* monoclinic Ca2SiF8 (No. 12), calculated at 300 K: DFT (r2SCAN) heat-capacity-weighted phonon–phonon linewidth in per cent of frequency 2.6
* orthorhombic MnBeRb2S4 (No. 70): r²SCAN+rVV10 shifted to the HSE06 gap direct contribution to the absorption coefficient at 589 nm 6.0 per μm
* cubic Ni2Mn3Si (No. 227): r²SCAN+SOC magnetocrystalline anisotropy K -0.048 MJ/m³, anisotropy energy E_ani -0.0077 meV per magnetic atom
* tetragonal GaCs9O4 (No. 140): r²SCAN+rVV10 calculated direct band gap 0.23 eV
* I-42d CdSnP2(101) deposited on I-42d AgGaSe2(101): r²SCAN+rVV10 with dielectric-dependent hybrid r²SCAN band edges (remark: this method missed its lab check) valence band step from AgGaSe2 to CdSnP2 0.26 eV, conduction band step from AgGaSe2 to CdSnP2 -0.06 eV
* rhombohedral Y2SrBa3Sb2O12 (No. 146), p-type conduction: HSE06+SOC maximum S²σ/τ at 600 K 43 ×10¹⁰ W/(m K² s), maximum S²σ/τ at 900 K 49 ×10¹⁰ W/(m K² s)
* monoclinic C6H4Ag2N4 (No. 14), p-type conduction: HSE06+SOC maximum S²σ/τ at 600 K 17 ×10¹⁰ W/(m K² s), maximum S²σ/τ at 900 K 23 ×10¹⁰ W/(m K² s)
* rhombohedral EuPb2I6 (No. 166): r²SCAN+U magnetic Curie temperature 3.0 K, T_MFA 6.5 K, paramagnetic Curie–Weiss temperature 6.5 K, bandwidth of the spin-wave dispersion 0.72 meV
* Fm-3m HgF2(110) deposited on I4/mmm Bi2O2Se(103): r²SCAN+rVV10 with HSE06 band edges conduction band step from Bi2O2Se to HgF2 -0.48 eV
* trigonal K3NaB2O6 (No. 164): r²SCAN shifted to the HSE06 gap direct contribution to the absorption coefficient at 589 nm 9.4 per μm
* Sr2Hf3O8 (C2/m), Nb on Hf's site, site 4h at 0 0.26 0.5: r²SCAN with HSE06 band edges trap level E_t − E_v (+1/0) 4.22 eV, trap depth E_c − E_t (+1/0) 1.73 eV, trap level E_t − E_v (0/−1) 4.89 eV, trap depth E_c − E_t (0/−1) 1.06 eV, trap level E_t − E_v (−1/−2) 5.54 eV, trap depth E_c − E_t (−1/−2) 0.42 eV
* monoclinic Al2Cu2TeSe3 (No. 5): GW (G₀W₀@r²SCAN) calculated direct band gap 2.25 eV, calculated band gap with SOC 2.21 eV, calculated minimum direct band gap with spin-orbit coupling 2.21 eV
* LuAu2 (I4/mmm), 197Au Mössbauer spectrum: DFT (r2SCAN) Au quadrupole splitting -1.45 mm/s, EFG V_zz (Au) -13.6 ×10²¹ V/m², quadrupole asymmetry parameter for gold 0.00
* MgCu2 (Fd-3m): MS2 longitudinal elastic wave velocity 5.18 km s⁻¹, shear-wave speed 2.69 km s⁻¹, Debye temperature (Θ_D) 371 K [expt.: Debye temperature = 336 K (C15, from elastic constants)]
* tetragonal AuPd4Ti4 (No. 139): DFT (r2SCAN) EFG V_zz (Au) -12.7 ×10²¹ V/m², quadrupole asymmetry parameter for gold 0.00, absolute value of the nuclear quadrupole coupling constant of gold 168 MHz, Au NQR frequency ν_NQR (highest line) 84.2 MHz
* tetragonal BiPt2Ca5 (No. 140): DFT (r2SCAN) EFG V_zz (Pt) -15.1 ×10²¹ V/m², quadrupole asymmetry parameter for platinum 0.59
* FeCoZn2 (P4mm): r²SCAN+SOC magnetocrystalline anisotropy K -0.37 MJ/m³, anisotropy energy E_ani -0.057 meV per magnetic atom
* orthorhombic calcium zirconate (CaZrO3) (No. 63), p-type conduction: r²SCAN+SOC maximum S²σ/τ at room temperature 30 ×10¹⁰ W/(m K² s), maximum S²σ/τ at 600 K 47 ×10¹⁰ W/(m K² s), maximum S²σ/τ at 900 K 50 ×10¹⁰ W/(m K² s)
* α-dibismuth trimolybdenum dodecaoxide, Bi self-interstitial, at the allowed chemical potentials that minimize its formation energy: r²SCAN with HSE06 band edges (remark: further charges may be stable) energy of formation for net charge +1 with the electron chemical potential at the VBM -0.58 eV
* 3R-molybdenum disulfide (No. 160), Mo-site Co, at the allowed chemical potentials that minimize its formation energy: r²SCAN+rVV10 with HSE06 band edges formation energy (E_F = E_g/2) 2.70 eV
* P-421m BaS3(001) with an I-43d Sc4C3(100) overlayer: r²SCAN+rVV10 interface dipole (ID) -1.27 eV
* tetragonal IrRhSrP2 (No. 119): DFT (r2SCAN) EFG V_zz (Ir) 1.68 ×10²¹ V/m², quadrupole asymmetry parameter for iridium 0.00, absolute value of the nuclear quadrupole coupling constant of iridium 33.1 MHz, Ir NQR frequency ν_NQR (highest line) 16.6 MHz
* monoclinic IrAuTe4 (No. 10): r²SCAN+rVV10 EFG V_zz (Au) 26.5 ×10²¹ V/m², quadrupole asymmetry parameter for gold 0.26, absolute value of the nuclear quadrupole coupling constant of gold 350 MHz, Au NQR frequency ν_NQR (highest line) 177 MHz, EFG V_zz (Ir) 7.77 ×10²¹ V/m², quadrupole asymmetry parameter for iridium 0.30
* tetragonal Cu3MnCa2Ge4 (No. 115): r²SCAN+SOC orbital moment μ_L of Mn for spins parallel to the c axis 0.012 Bohr magnetons, m_orb(Mn) for M ∥ a 0.011 Bohr magnetons